DFT results

[HSE06 on r2SCAN+rVV10 geometries] (11-20) 180° domain wall in wurtzite ZnSe, armchair inversion domain boundary, -3% biaxial strain perpendicular to the c axis (remark: not checked against measurements; small changes of the gap are unreliable): computed band gap (of a single domain, on the supercell's k-mesh) = 2.36 eV, computed band gap (with the walls, on the supercell's k-mesh) = 2.44 eV, valence band edge relative to a single domain's = -0.01 eV, conduction band edge relative to a single domain's = 0.07 eV
[HSE06 on r2SCAN+rVV10 geometries] yttrium-doped tetragonal HfO2 (space group P42/nmc) with Y on 6.25% of its cation sites and compensating vacancies on 1.56% of its O sites, +2% biaxial strain relative to the polar phase's (111) plane, lowest-energy orientation for this phase, one Hf30Y2O63 SQS cell (remark: not checked against measurements; the tetragonal cell is distorted, and is tetragonal only on average): computed band gap (counting any defect levels) = 5.95 eV
[DFT-r2SCAN] La-doped layered hexagonal Al0.67Sc0.33N (2.08% of cation sites, layers held flat), zero external stress, random alloy modelled by one Al31Sc16LaN48 SQS (remark: the same calculation in HSE06 missed its lab check): computed band gap (counting any defect levels) = 1.73 eV
[DFT-HSE06] strontium-doped tetragonal ZrO2 (space group P42/nmc) with Sr on 3.12% of its cation sites and compensating vacancies on 1.56% of its O sites, zero external stress, random alloy modelled by one Zr31SrO63 SQS (remark: not checked against measurements): computed band gap (counting any defect levels) = 5.60 eV